Calculations on hexagonal FeBC (P$\bar{6}$m2, hexagonal) with GGA-PBEsol yield a net magnetic moment μ of 0.9 μB per atom.
With PET-OMAD-S (machine-learned potential), we obtain for rhombohedral HgZnSn$_{2}$O$_{6}$ (R3, rhombohedral) (biaxial ε$_{∥}$ = -1.2%, (0001) plane) an energy relative to the unstrained structure of 3.472 meV per atom and a mean in-plane normal stress in the tension-positive convention of -3.825 GPa.